formula & symmetry & system & theory & remark & formation enthalpy [eV atom⁻¹] \\
\hline
Ta4NbVN6 & No. 174 & (2+2) SL & r2SCAN meta-GGA & doubtful: it includes the strain energy of another functional's geometry & -1.3 \\